First-principles data

triclinic HgTeCl [#2], sheet, 4-layer-thick film
functional: r²SCAN+D3(BJ)+SOC
ionization potential: 5.50 eV

cubic FrK2As [#225], (110) face, 5.9 Å thick film
functional: HSE06
ionization potential: 1.99 eV

cubic lead diselenide [#205], (110) face, 5.1 Å thick film
functional: HSE06
ionization potential: 5.12 eV

orthorhombic Ca2ZnO3 [#36], (110) face, 11.2 Å thick film
functional: PBEsol
remark: doubtful: the cells may differ in a second way, such as a distortion that only some of them made, so their differences needn't come from the stated change
ionization potential: 3.59 eV

Mg2Zn2Se3Te [Cm], (010) surface, 8.3 Å film
functional: HISS
ionization potential: 6.75 eV

orthorhombic MgCd2SSe2 [#44], (010) face, 12.6 Å thick film
functional: vdW-DF
ionization potential: 6.11 eV

K4ZnSb2 [R-3m], (11-20) surface, 8.9 Å film
functional: HSE12
ionization potential: 3.41 eV

tetragonal ZrPbO4 [#88], (110) face, 3.7 Å thick film
functional: WC
ionization potential: 6.52 eV

orthorhombic LaCrS3 [#62], (001) face, 13.0 Å thick film
functional: PBEsol
ionization potential: 4.56 eV

MgSn3O4, neutral vacancy on the Mg sublattice (V_Mg) in a sheet, supercell of 32 atoms
functional: LAK
remark: doubtful
ionization potential: 5.41 eV

orthorhombic K2Ni3S4 [#70], (010) face, 5.0 Å thick film
functional: r2SCAN
ionization potential: 3.65 eV

orthorhombic BiSbSe3 [#31], sheet, 3-layer-thick film
functional: r²SCAN+D4
remark: doubtful
ionization potential: 5.09 eV

monoclinic InGa2As3 [#5], (100) face, 18.4 Å thick film
functional: SG4
ionization potential: 4.68 eV

KGdS2 [R-3m], (11-20) surface, 8.1 Å film
functional: HSE06
ionization potential: 5.14 eV

tetragonal SrPbSe2 [#123], (110) face, 9.2 Å thick film
functional: HSE06
ionization potential: 4.52 eV

W2Mo3S2Se8, sheet
functional: r2SCAN
ionization potential: 5.56 eV

Rb2CaCl2I2 [I4/mmm], (100) surface, 10.6 Å film
functional: optB88-vdW
ionization potential: 5.52 eV

CuAsO2, sheet
functional: HSE06
ionization potential: 5.17 eV

Tl4InI5, (010) film, approx. thickness 10 Å, Na instead of the outermost In
functional: HISS
ionization potential: 5.48 eV

monoclinic Cs2SrSn2Se4 [#12], (010) face, 4.2 Å thick film
functional: SG4
remark: doubtful: the cells may differ in a second way, such as a distortion that only some of them made, so their differences needn't come from the stated change
ionization potential: 4.14 eV

Bi2Sb2Se3Te3, S replacing Se (S_Se) (3-fold site) in a sheet, site fraction 1/6
functional: HSE06
remark: doubtful
ionization potential: 5.78 eV

La2ZnTiO6 [P21/c], (010) surface, 5.6 Å film
functional: r2SCAN
ionization potential: 5.42 eV

orthorhombic MgZnSe2 [#33], (100) face, 10.6 Å thick film
functional: HSE06
ionization potential: 6.57 eV

LiAlP2S6, sheet
functional: r2SCAN
ionization potential: 6.78 eV

tetragonal GeSc2Te4 [#119], (100) face, 5.8 Å thick film
functional: PBEsol
ionization potential: 4.95 eV

trigonal Sr2MgS3 [#164], (10-10) face, 7.0 Å thick film
functional: HISS
ionization potential: 5.69 eV

CdSn2O2Br2, N replacing O (N_O) in a sheet, with 10% nitrogen
functional: PBEsol
ionization potential: 5.65 eV

Sn3Se2S4, sheet
functional: TPSS
ionization potential: 6.57 eV

cubic Rb3CrH6 [#225], (110) face, 9.3 Å thick film
functional: HSE06
ionization potential: 4.96 eV

tetragonal CaLa2ThN4 [#139], (100) face, 12.8 Å thick film
functional: HSEsol
ionization potential: 3.31 eV

trigonal Na3InCl6, (0001) face, 12.4 Å thick film
functional: PBEsol
ionization potential: 8.26 eV

Ca2SF2 [P-3m1], (11-20) surface, 9.7 Å film
functional: r2SCAN
ionization potential: 4.77 eV